First-principles data

Bi3AsTe3 (P21/m) by r2SCAN+rVV10 -> crystal density 7.70 g/cc, decomposition energy ΔE_d (compound minus competing phases) 73 meV atom⁻¹, E_coh 2.73 eV atom⁻¹